Computed values

Calculations on rhombohedral RhBO3 (space group R-3c) (temperature: 500) with r²SCAN yield a r2SCAN BTE lattice thermal conductivity along c at 500 K of 31.09 W/m·K.